First-principles data

Formula	Functional	Energy change from the start [eV]
Si: silicon with 1 C and 2 H added, structure 332b19	DFT (r2SCAN)	-0.32